Simulation summary

compound; functional; remark; result
Pnnm CrB4(100) on Pnma AlO2H(100); r2SCAN+rVV10; this method failed a lab check: work of separation; work of separation 1.35 J/m²
bilayer MnCoTe4; r2SCAN+rVV10; this method failed a lab check: work of separation; work of separation 0.50 J/m²
P-3m1 Mg3Nb6O11(11-20) on Fd-3m Si(110); r2SCAN+rVV10; -; "work of separation 1.82 J/m²; shortest film–substrate distance 1.67 Å; interface dipole barrier -1.09 eV"
zinc tin antimonide (110)/yttrium borate (100) interface; r2SCAN+rVV10; -; "work of separation 0.74 J/m²; shortest film–substrate distance 2.03 Å; interface dipole barrier 1.64 eV"
t-ZrO2(100)/indium phosphate (011) interface; r2SCAN+rVV10; -; "work of separation 1.15 J/m²; shortest film–substrate distance 2.03 Å; interface dipole barrier -1.26 eV"
indium arsenide (100)/Sr3As4(110) interface; r2SCAN+rVV10; -; "work of separation 1.28 J/m²; shortest film–substrate distance 2.43 Å; interface dipole barrier 1.13 eV"
I-42d CuInTe2(110) on F-43m GaSb(110); r2SCAN+rVV10; -; "work of separation 1.12 J/m²; shortest cross-interface distance d_min 2.51 Å; interface dipole potential step 0.02 eV"
Ba2ZnSb2(010)/zinc diphosphide (001) interface; r2SCAN+rVV10; -; "work of separation 0.93 J/m²; shortest film–substrate distance 2.75 Å; interface dipole barrier -1.78 eV"
InGaP2(100) [zincblende (110)]/barium dititanate (10-1) interface; r2SCAN+rVV10; -; "work of separation 1.03 J/m²; shortest film–substrate distance 2.16 Å; interface dipole barrier 0.41 eV"
CuAu3(100)/lanthanum yttrium oxide (100) interface; r2SCAN+rVV10; this method failed a lab check: work of separation; work of separation 1.32 J/m²
hafnium trisulfide (001)/AlInN2(010) [wurtzite (10-10)] interface; r2SCAN+rVV10; -; "work of separation 0.48 J/m²; shortest film–substrate distance 2.97 Å; interface dipole barrier -0.16 eV"
iridium(001)/MoSi-ended A15-type trimolybdenum silicide (001) interface; r2SCAN+rVV10; this method failed its lab check; "work of separation 5.41 J/m²; work of adhesion (lesser of the work of separation and twice the metal surface energy) 5.41 J/m²; Young contact angle θY 58 °"
tantalum disilicide (0001)/cadmium(0001) interface; r2SCAN+rVV10; -; "work of separation 1.45 J/m²; shortest film–substrate distance 2.77 Å; work function difference (TaSi2 minus Cd) 0.42 eV"
LaMg(100)/tetragonal lead titanate (100) interface; r2SCAN+rVV10; this method failed a lab check: work of separation; work of separation 3.38 J/m²
tin monosulfide (100)/CuNbO3(021) interface; r2SCAN+rVV10; -; "work of separation 0.38 J/m²; shortest film–substrate distance 2.35 Å; interface dipole barrier -0.76 eV"
diiridium phosphide (100)/hafnium trisulfide (001) interface; r2SCAN+rVV10; this method failed a lab check: work of separation; work of separation 1.86 J/m²